First-principles data

Within GFN1-xTB (tight binding), rhombohedral Ti<sub>2</sub>Se<sub>3</sub> (R-3m, #166) (under uniaxial strain of +1% in the [11-20] direction) is found to have a density of states within about 0.2 eV of the Fermi energy of 4.723 states/eV per atom, a strain-induced change in total energy of 0.589 meV atom⁻¹ and a σ<sub>uniaxial</sub> (tensile > 0) of 0.847 GPa.